First-principles data

a dielectric-dependent hybrid + spin-orbit coupling gives AgNbO3/NaSbO3 on NaTa0.5Sb0.5O3(001) a valence band discontinuity ΔEv (positive if higher in AgNbO3) of 1.87 eV, a calculated energy gap of AgNbO3 of 2.03 eV and a calculated energy gap of NaSbO3 of 3.66 eV.

r2SCAN+rVV10 gives the hexagonal MoTe2 (0001)/cubic ZrO2 (111) interface an ideal work of separation (W_sep) of 0.497 J m-2, a shortest interfacial contact distance of 3.43 angstrom and an interface dipole of -0.495 eV.

r2SCAN+rVV10 with HSE06 band edges gives trigonal MgCl2 (0001)/orthorhombic K2PtS2 (011) a valence band discontinuity ΔEv (positive if higher in MgCl2) of -5.30 eV and a conduction band discontinuity ΔEc (positive if higher in MgCl2) of -0.706 eV.

r2SCAN+rVV10 with HSE06 band edges gives hexagonal ZnO (0001)B/trigonal SnS2 (0001), fit 2 a valence band discontinuity ΔEv (positive if higher in ZnO) of 0.957 eV and a conduction band discontinuity ΔEc (positive if higher in ZnO) of 1.20 eV.

r2SCAN+rVV10 with HSE06 band edges predicts that TiO2 (100) [P42/mnm]/tetragonal MnO2 (100) has a valence band discontinuity ΔEv (positive if higher in TiO2) of 0.00902 eV and a conduction band discontinuity ΔEc (positive if higher in TiO2) of 1.61 eV.

r2SCAN+rVV10 with HSE06 band edges gives cubic NaI (100) contacted by tetragonal TiSb2 (101) (remark: this method failed a lab check: a barrier's change between two metals on one substrate) an Ec − EF at the interface of 1.69 eV and an EF − Ev at the interface of 2.77 eV.

r2SCAN+rVV10 with HSE06 band edges predicts that cubic Si (110)/cubic RuSi (110) has a valence band discontinuity ΔEv (positive if higher in Si) of -0.211 eV and a conduction band discontinuity ΔEc (positive if higher in Si) of 0.209 eV.

r2SCAN with hybrid band edges predicts that the a-La0.8Sc0.2O1.5/4H-SiC interface (remark: a learned potential made the glass) has a valence band offset (barrier for holes) of 1.91 eV.

r2SCAN predicts that orthorhombic PbHfO4 [P21212] has a ρ of 9.67 g/cc, an energy relative to competing phases of 32 meV per atom and a cohesive energy of 5.77 eV per atom.

r2SCAN+rVV10 gives Fm-3m CaO(100) on P3221 SiO2(01-11) a shortest interfacial contact distance of 1.64 angstrom.

r2SCAN+rVV10 with HSE06 band edges gives P-62m Pt2Ge(10-10) on P63/mmc BaAgP(10-10) (remark: this method failed a lab check: a barrier's change between two metals on one substrate) an Ec − EF at the interface of 0.799 eV and an EF − Ev at the interface of -0.0639 eV.

r2SCAN+rVV10 with HSE06 band edges gives cubic In2O3 (100) contacted by cubic TaC (100) (remark: this method failed a lab check: a barrier's change between two metals on one substrate) an Ec − EF at the interface of -0.111 eV and an EF − Ev at the interface of 2.71 eV.

r2SCAN+rVV10 predicts that Pnma Sb2Se3(100) on P21/c LaTaO4(100) has an ideal work of separation (W_sep) of 0.356 J m-2, a shortest interfacial contact distance of 2.07 angstrom and an interface dipole of 0.597 eV.

r2SCAN predicts that a CaMg gate on a-Al2O3 (remark: a learned potential made the glass; this method failed a lab check: effective work function on HfO₂) has an effective workfunction Φ_eff of 3.31 eV.

r2SCAN+rVV10 with HSE06 band edges gives cubic C (111) contacted by orthorhombic Ni3B (010) (remark: this method failed a lab check: a barrier's change between two metals on one substrate) an Ec − EF at the interface of 4.51 eV and an EF − Ev at the interface of 0.792 eV.

r2SCAN+rVV10 with HSE06 band edges gives rhombohedral Al2O3 (0001) contacted by hexagonal Hf (0001) (remark: this method failed a lab check: a barrier's change between two metals on one substrate) an Ec − EF at the interface of 3.77 eV and an EF − Ev at the interface of 4.43 eV.

r2SCAN+rVV10 gives the InSe (0001) [P63/mmc]/tetragonal Ga2Te5 (100) interface an ideal work of separation (W_sep) of 0.182 J m-2, a shortest interfacial contact distance of 3.65 angstrom and an interface dipole of 0.0559 eV.

r2SCAN+rVV10 predicts that the monoclinic NbSb2 (001)/hexagonal AlN (10-10) interface, fit 2 has a shortest interfacial contact distance of 2.14 angstrom and an interface dipole of 0.155 eV.

r2SCAN+rVV10 with HSE06 band edges gives cubic TbNiSb (100) contacted by hexagonal TaSi2 (10-10) (remark: this method failed a lab check: a barrier's change between two metals on one substrate; 4f levels left out) an Ec − EF at the interface of 0.145 eV and an EF − Ev at the interface of 0.302 eV.

HSE06 + spin-orbit coupling predicts that the InxGa1−xAs (x = 0.875)/Al0.5Ga0.5As0.5Sb0.5 heterojunction, strained to In0.375Al0.625As (110) has a conduction band discontinuity ΔEc (positive if higher in Al0.5Ga0.5As0.5Sb0.5) of 0.991 eV, a valence band discontinuity ΔEv (positive if higher in In0.875Ga0.125As) of -0.0294 eV, a calculated energy gap of In0.875Ga0.125As of 0.418 eV and a calculated energy gap of Al0.5Ga0.5As0.5Sb0.5 of 1.38 eV.

r2SCAN+rVV10 predicts that the cubic LuN (100)/orthorhombic RuAl2 (001) interface has an ideal work of separation (W_sep) of 1.69 J m-2, a shortest interfacial contact distance of 2.02 angstrom and an interface dipole of -1.59 eV.

r2SCAN+rVV10 predicts that the hexagonal Hf (0001)/orthorhombic Pd3S (001) interface has an ideal work of separation (W_sep) of 4.26 J m-2, a shortest interfacial contact distance of 2.49 angstrom and a CPD of -0.312 eV.

r2SCAN+rVV10 predicts that R-3m PtCoO2(0001) on Fm-3m HfN(100) has an ideal work of separation (W_sep) of 5.23 J m-2, a shortest interfacial contact distance of 2.47 angstrom and a CPD of 3.09 eV.

r2SCAN+rVV10 with HSE06 band edges gives cubic ZnS (110)/cubic BaO (100) a valence band discontinuity ΔEv (positive if higher in ZnS) of -0.747 eV and a conduction band discontinuity ΔEc (positive if higher in ZnS) of -0.570 eV.